{"compound": "HfNb2O6 (100) surface", "space_group": "No. 136", "method": "r2SCAN", "adsorption energy of whole H2 in r2SCAN [eV]": -0.23}
{"compound": "PbLu2S4 (111) surface", "space_group": "No. 227", "method": "r2SCAN", "adsorption energy of whole H2 in r2SCAN [eV]": -0.22}
{"compound": "VMo2O6 (110) surface", "space_group": "No. 136", "method": "r2SCAN", "adsorption energy of whole H2 in r2SCAN [eV]": -0.19}
{"compound": "Zr5Pd5Cu2Au8 (010) surface", "space_group": "No. 13", "method": "r2SCAN", "adsorption energy of whole H2 in r2SCAN [eV]": -0.36}
{"compound": "Ni3InN", "space_group": "Pm-3m", "system": "(100) surface", "method": "r2SCAN", "adsorption energy of whole H2 in r2SCAN [eV]": -0.33}
{"compound": "Y4Bi3S (01-18) surface", "space_group": "No. 166", "method": "r2SCAN", "adsorption energy of whole H2 in r2SCAN [eV]": -0.20}
{"compound": "HfSiO4", "space_group": "I41/amd", "system": "(100) surface", "method": "r2SCAN", "adsorption energy of whole H2 in r2SCAN [eV]": -0.15}
{"compound": "AuInS2 (01-12) surface", "space_group": "No. 166", "method": "r2SCAN", "adsorption energy of whole H2 in r2SCAN [eV]": -0.05}